Computed values

r²SCAN on r²SCAN+rVV10 geometries gives an I atom (bonded to 2 La of the surface; accepting 2 H bonds from O) of reacted SiH2I2 (split into H2ISi (on O) and I (on La)) on (0001) face of hexagonal-phase La<sub>2</sub>O<sub>3</sub> after hydroxylation, with OH at an areal density of 10.0 nm⁻² (θ = 0.83 nm⁻²) (remark: one of several forms of this termination; the surface is metastable, as it has a lower form; other products may be lower) a ground-state Bader charge of I of -0.74 e.